HSEsol gives rutile hafnia a calculated E_gap of 5.5 eV. When HfO2 (monoclinic, P21/c) is measured, the band gap is 5.8 eV.
HSE06@PBE gives Au3BrPRb in P3m1 a calculated E_gap of 0.5 eV.